At the r2SCAN+rVV10 level, the (001) In₃CuP₂Te₂ surface (space group No. 115) shows a surface energy σ of 0.42 J/m2.

According to r²SCAN, a (101̄)-oriented surface of zabuyelite (Li₂CO₃) (space group No. 15) has a surface energy σ of 0.38 J/m2.